| crystal | case | theory | remark | outward translational energy of desorbed ZrF<sub>2</sub>O (estimated, 19.78 eV recoil) [eV] |
|---|---|---|---|---|
| m-ZrO<sub>2</sub>(-111) surface, modified from bare by replacing O with 2 F (10.5 nm⁻²) | recoil ejection of ZrF from the surface, ZrF (bridging ligands included) kicked normal to and out of the surface, 3 Zr-O, 4 Zr-F and 1 F-Zr bonds to the surface, Zr lying 4.33 Å below the top atom, 1.33 nm² lateral cell, 0 K | r²SCAN molecular dynamics | not checked against measurements; may be off, as the trajectory didn't conserve energy well | 1.09 |